amorphous gallium-zinc oxide with a cation ratio of Ga:Zn = 1:1
functional: r2SCAN
remark: a learned potential made the glass
mean Ga–O bond length: 1.874 angstrom
mean Zn–O bond length: 2.006 angstrom
average coordination number of Ga: 4.19
average coordination number of Zn: 4.15
average coordination number of O: 3.33